Formula; Symmetry; Case; Functional; Remark; Result
hydroxylated monoclinic HfO2(-111), with 2.3 terminal OH and 2.3 bridging OH per nm²; -; "band of the rock of CH3 bonded to C (mixed with the rock of CH2 bonded to two C; twist of CH2 bonded to two C; one mode per cell) at the reacting site after the step O-H* + Ru(EtCp)(dmpd) → O-Ru(EtCp)* + Hdmpd (dmpd = 2,4-dimethylpentadienyl), 1.3 nm² cell"; r²SCAN+rVV10; the product may have lower forms; fraction of the band's vibrational character from the assigned motion 43 %
anion-doped polar o-Hf₀.₅Zr₀.₅O₂ with 3.12% of the anion sites occupied by N and 1.56% of the O sites vacant as charge compensation; -; (111) film, -2% biaxial strain, Hf₁₆Zr₁₆O₆₁N₂ SQS cell, homogeneous polarization switching via Pbcm with O crossing the cation planes; DFT-PBEsol; not checked against measurements; "transition-state energy for polarization switching, relative to the initial polar state 153.7 meV per formula unit; energy difference between the reversed and initial states at fixed dopant positions 20.5 meV per formula unit; ferroelectric polarization P_s along c, half of the total reversal 2P_s 66.1 μC/cm2"
β-Si3N4; P63/m; interstitial Ir, charge -2, spin 1/2, about C3h symmetry, nucleus: Si with 4 N at 1.72 to 1.74 Å, 6.05 Å from the atom with the most spin, mean of 6 alike; PBEsol on HSE06 geometries; "this charge is never the stable one; the isotropic part lacks core polarization"; "A_iso(²⁹Si) -1.57 MHz; anisotropic HF interaction constant b for ²⁹Si (defined by A∥ = a + 2b) -0.05 MHz"
P21/c-phase ZrO₂ with 6.25% of the cation sites taken by Y and 3.12% of the anion sites taken by Cl; -; stress-free, Zr₃₀Y₂O₆₂Cl₂ SQS supercell, one configuration; HSE06 on r²SCAN+rVV10 geometries; not checked against measurements; calculated band gap (counting any defect levels) 5.22 eV
a-InGaZnO (In:Ga:Zn = 3:2:1); -; "In atom (bonded to 5 O; 3.36 Å from the defect) at an O vacancy holding two H (charge 0; as two H on metals; the missing O was bonded to 1 In, 1 Ga and 1 Zn; nearest metals Ga at 1.8 Å, Zn at 1.9 Å, In at 2.2 Å, Ga at 3.2 Å and Ga at 3.5 Å)"; DFT-r2SCAN; "such values missed their lab check, which had only other elements; a learned potential made the glass; the sign means little, as η is near 1"; "¹¹⁵In quadrupolar coupling constant C_Q -80 MHz; EFG tensor asymmetry 0.91"
surface decomposition of CH₃CH(CH₃)NCH₂* to CH₃CH(CH₃)NCH* + H* on the Al termination of NiAl(100); -; -; RPBE//rev-vdW-DF2; -; "intrinsic activation energy of the surface step, from the adsorbed reactant 0.62 eV; E_a,app (from the gas-phase reactant) -1.04 eV"
amorphous In-Ga-Zn oxide (In:Ga:Zn = 1:1:4); -; "O atom (bonded to 1 Ga and 2 Zn; 2.98 Å from the defect) at an O vacancy (charge 0; the missing O was bonded to 1 In and 2 Zn; nearest metals Zn at 1.6 Å, Zn at 1.7 Å, In at 1.8 Å, Zn at 2.8 Å and In at 3.0 Å)"; LAK on r²SCAN geometries; "such values missed their lab check; a learned potential made the glass"; C_Q(¹⁷O) 4.08 MHz
SnO₂ with an amorphous structure; -; one N2 molecule, at one cell's bottleneck, in a ring of 6 Sn and 6 O atoms, centred 1.28 Å from the nearest atom of the undisturbed glass, closest contact N to O 2.17 Å; r²SCAN on r²SCAN+rVV10 geometries; "not checked against measurements; a learned potential made the glass; bonds of the glass change; for the intact gas, which may also react with the glass; a lower path may be missing"; "overall permeation barrier along the optimal minimum-energy path (MEP) through the glass, referenced to the isolated gas species 5.19 eV; migration energy E_m (deepest site to the peak of the lowest-barrier path across the glass) 2.84 eV"
otherwise clean AlN(101̄0) surface; -; "reaction H2O(g) + H* → OH* + H2(g) (exchange with a surface group; the molecule's H atom bonds to the surface group's H atom, and the rest of the molecule stays on the surface) at a surface Al atom, in-plane supercell area 1.23 nm²"; r²SCAN+rVV10; not checked against measurements; "reactant adsorption energy (negative if bound) -1.58 eV; reaction energy after desorption of the gaseous product, relative to the separated reactants -1.22 eV; pre-desorption reaction energy, from separated reactants to adsorbed products -1.48 eV; desorption energy of the gas-phase product 0.26 eV"
a-InGaZnO (In:Ga:Zn = 5:1:3); -; "In atom (with a share of the trapped electrons; neighbours O at 2.15, 2.16, 2.35 and 2.35 Å; nearest metal Zn at 2.96 Å; 1.63 Å from the defect) at an O vacancy with one H 3.8 Å away (charge -1; as H on metal; the missing O was bonded to 1 Ga and 2 Zn; the metals nearest to the vacant site are In at 1.6 Å, In at 1.8 Å, Zn at 1.9 Å, Zn at 3.5 Å and In at 3.6 Å)"; DFT-r2SCAN; "a learned potential made the glass; it may ionize in a larger cell; metals trap two of the electrons, and in HSE06 such forms are almost never as stable as charge +1"; n_s(defect) − n_s(no defect) within the same atom's sphere 0.15
gaseous Pt(CO)3(py); -; name: tricarbonyl(pyridine)platinum; r²SCAN-D4//ωB97X-D3(BJ); not checked against measurements; "vertical ionization potential 8.03 eV; adiabatic ionization energy 7.14 eV; AEA (anion consists of loosely bound fragments) 1.53 eV; vertical electron detachment energy of the weakly bound anionic fragment complex 1.95 eV"
bare (101̄0) facet of GaN; -; band of the symmetric N-C stretch of CH3 bonded to N (4 modes per cell) at the reacting site after the step Hf(NMe2)4 → Hf(NMe2)3* + NMe2*, 1.0 nm² per periodic cell; rev-vdW-DF2; "not checked against measurements; the product may have lower forms"; per-cell infrared absorption intensity for light polarized normal to the surface 50 km/mol
a-InGaZnO (In:Ga:Zn = 1:4:1); -; "O atom (bonded to 1 In, 1 Ga and 1 Zn; 3.40 Å from the defect) at interstitial H (charge -1; as H on metal; nearest metals In at 1.9 Å, Ga at 1.9 Å, Zn at 2.6 Å, Ga at 2.8 Å and Zn at 3.1 Å)"; LAK on r²SCAN geometries; "such values missed their lab check; a learned potential made the glass; usually not the lowest form at this charge; includes a lasting rearrangement of the glass"; C_Q(¹⁷O) 5.24 MHz
non-crystalline Ga-Zn oxide of metal composition Ga:Zn = 1:5; -; "O atom (bonded to 1 Ga and 2 Zn; 3.06 Å from the defect) at an O vacancy (charge +2; the missing O was bonded to 1 Ga and 3 Zn; nearest metals Zn at 2.0 Å, Zn at 2.4 Å, Zn at 2.6 Å, Ga at 2.6 Å and Zn at 3.0 Å)"; HSE06 on r²SCAN geometries; "such values missed their lab check; a learned potential made the glass"; C_Q(¹⁷O) 2.88 MHz
non-crystalline In-Zn oxide of metal composition In:Zn = 2:1; -; O atom (bonded to 3 In and 1 Zn at 1.98 to 2.34 Å), defect-free, melt-quenched sample 3; LAK on r²SCAN geometries; "such values missed their lab check; a learned potential made the glass"; C_Q(¹⁷O) -1.76 MHz
the gas-phase reaction Hf(MeCp)2(CH3)2 + SiH(NH2)3 → HfH(MeCp)2(CH3) + Si(CH3)(NH2)3; -; "second reactant: a molecular model of a hydride on nitride; surface modeled: silicon nitride"; transition-state theory with Eckart tunneling on ωB97M-V//ωB97X-D3(BJ); not checked against measurements; "common logarithm of the high-pressure limiting rate coefficient in cm³ molecule⁻¹ s⁻¹ at 100 °C -28.7; common logarithm of the high-pressure limiting rate coefficient in cm³ molecule⁻¹ s⁻¹ at 200 °C -26.4; common logarithm of the high-pressure limiting rate coefficient in cm³ molecule⁻¹ s⁻¹ at 300 °C -24.9; common logarithm of the high-pressure limiting rate coefficient in cm³ molecule⁻¹ s⁻¹ at 400 °C -23.8"
TiO₂:Dy,H (rutile, 1 Dy_Ti + 1 H_i in 16 f.u.); -; stress-free P1 cell, most stable atomic arrangement found, axes from the ideal rutile unit cell (a ≤ b); r²SCAN+rVV10; "not checked against measurements; the rutile cell can't hold a distortion that may lower it; the cell is polar, so this may be a frozen ferroelectric's response; undoped rutile TiO2 comes out much too soft; includes local shifts around the defects"; P_ionic from formal oxidation states 7.4 μC/cm2
Zr; P63/mmc; dissolved Ca; optB86b-vdW on r²SCAN geometries; the same calculation in r2SCAN missed its lab check on differences between solutes; Q_vac (equilibrium, from the most stable site) 2.63 eV
hydroxylated wz-ZnO(0001) (5.6 μ-OH nm⁻²); -; "surface Zn atom (bonded to 3 O, and to O of the adsorbate; 1.4 Å below the adsorbate-free surface's top heavy atom) beside intact adsorbed acetylacetone (enol), coverage 0.92 × 10¹⁴ cm⁻²"; r²SCAN ΔSCF on r²SCAN+rVV10 geometries; "the slab has an unscreened polarization field; at best metastable, as a reacted form is lower; a bond of the surface opens"; final-state component of the Zn 2p3/2 CLS (referenced to the substrate line) 0.16 eV
monoclinic ZrO2; P21/c; Nb on Zr's site next to interstitial H, charge +1, spin 1/2, about C1 symmetry, nucleus: O with 1 H at 1.93 Å, 1 Nb at 2.05 Å and 2 Zr at 2.10 to 2.16 Å, 2.05 Å from the atom with the most spin; DD-PBE0 on HSE06 geometries; -; "isotropic ¹⁷O hyperfine constant A_iso 2.33 MHz; A_dip(¹⁷O) (A∥ = A_iso + 2A_dip) -3.83 MHz; nuclear quadrupole coupling constant of ¹⁷O -1.62 MHz; atomic spin population (Voronoi partitioning) 0.032 electrons"
HfZrO4; Pc; interstitial O, net spin 0 μB at charge 0 and 1 μB at charge -1; HISS; "a lower electronic state was found; one charge is never the lowest (negative U); the host also self-traps holes; such values missed their lab check"; vertical emission energy for radiative hole capture at charge state -1 0.14 eV
Mo (molybdenum); Im3̄m; substitutional-interstitial Ni-C pair (Ni on the Mo site), cell with 108 lattice sites, defect–defect distance 1.83 Å, 4 bridging host atoms, C 5-fold coordinated to Mo; RPBE on rescaled r²SCAN geometries; "not checked against measurements; the interaction reaches far, so further shells and periodic images may matter"; binding energy E_b (positive values indicate an attractive interaction) 0.972 eV
a rearranged form of bare C54-TiSi2(001), after adsorbing 11.5 N per nm²; -; 1.57 nm² cell; r²SCAN+rVV10; a rebuilt layer, which a real surface needn't reach; "mean net Bader charge of added N with 2 Si and 1 Ti neighbors -2.15 e; mean N-Si bond length for added N bonded to 2 Si and 1 Ti 1.721 Å; avg. N–Ti bond length, added N coordinated by 2 Si and 1 Ti atoms 2.024 Å"
bare WC(0001), ending in W; -; ordered monolayer of the thiol C12H26S (R-SH → RS* + ½ H2, R = dodecyl), 4.55 molecules/nm², 1 per cell; BEEF-vdW on rev-vdW-DF2 geometries; "this kind of calculation missed its lab check; such changes were mostly too negative"; work function change upon coating -2.21 eV
tetragonal P42/nmc HfO₂ with Ca and W substituting 6.25% and 6.25% of the cations, respectively; -; stress-free, Hf₂₈Ca₂W₂O₆₄ SQS supercell, one configuration; DFT-r2SCAN; "not checked against measurements; the tetragonal cell is distorted, and is tetragonal only on average"; calculated band gap (counting any defect levels) 3.34 eV
the reaction Rh(C2H4)2(Cp)* → Rh(C2H4)2* + (Cp)* on Rh(211) precovered with 1.7 (Cp) per nm²; -; 1.78 nm² cell; harmonic transition-state theory on RPBE//rev-vdW-DF2; "the saddle has no imaginary mode on a rigid slab; the search may have missed a lower arrangement of the layer; the saddle is mainly another motion than the bond's breaking; may be too fast, as any rise to the separated fragments isn't counted"; log10 of the probability of reaction per impinging gas molecule at 300 °C, provided the layer does not block it -13.7
SiO2 on the polar faces of 4H-SiC (model 4); -; "C atom (bonded to 1 H at 1.08 Å and 3 C at 1.64 to 1.65 Å; 0.9 Å from the defect's centre; 0.9 Å into the 4H-SiC from the interface at the Si face (0001) of 4H-SiC) at a regular C-C bond with added F (charge -1; 0.2 Å into the 4H-SiC from the interface at the Si face (0001) of 4H-SiC) in a stack"; HSE06 ΔSCF; "atoms' shifts narrowly missed their lab check; one small model of the interface; the passivant doesn't stay bonded at the defect"; C 1s CLS vs. the mean BE inside defect-free 4H-SiC 2.16 eV
an extra Rh atom in amorphous Ta3N5; -; charge +3, Fermi level at mid-gap, mean over cells' lowest sites; DFT-r2SCAN; "not checked against measurements; a learned potential made the glass"; "dissolution energy relative to bulk Rh -0.41 eV; solution energy relative to a free Rh atom -5.81 eV"
Si (silicon); Fd3̄m; interstitial Ni at the perfect 60° dislocation, Burgers vector 1/2⟨110⟩, line along ⟨110⟩, glide plane (111), core structure: glide set, with a 5/7 ring and its core atoms paired along the line, one defect per 15.4 Å of line; HSE06 on r²SCAN geometries; the same calculation in r2SCAN missed its lab check; binding energy to the dislocation in charge state 0 (positive = attractive) 0.40 eV
HfSiO4; I41/amd; Si on Hf's site next to Y on Hf's site, charge 0, spin 1/2, about Cs symmetry; r²SCAN on HSE06 geometries; a lower, rearranged state exists; "combined contribution of all hafnium atoms to the net spin magnetisation 0.00 electrons; combined contribution of all oxygen atoms to the net spin magnetisation 1.02 electrons; combined contribution of all silicon atoms to the net spin magnetisation -0.01 electrons; combined contribution of all yttrium atoms to the net spin magnetisation -0.01 electrons"
SiC (polytype 4H, P63mc) with 3.8×10²⁰ cm⁻³ of In impurities at 0.781% occupancy of the C sublattice; -; dopants: neutral and periodic, site: hexagonal, neighbors: 4 Si, lattice: undoped r2SCAN, site symmetry: 3m, SOC: off; DFT-r2SCAN; "not checked against measurements; another form is close in energy, and other methods may prefer it"; "spin magnetic moment per dopant atom 0.99 Bohr magnetons; In magnetic moment 0.22 Bohr magnetons; magnetic moment on the atoms neighboring In 0.18 Bohr magnetons"
non-crystalline Ga-Zn oxide of metal composition Ga:Zn = 1:2; -; Zn atom (bonded to 4 O at 1.93 to 2.05 Å), defect-free, melt-quenched sample 3; LAK on r²SCAN geometries; "such values missed their lab check; a learned potential made the glass"; C_Q(⁶⁷Zn) 40.6 MHz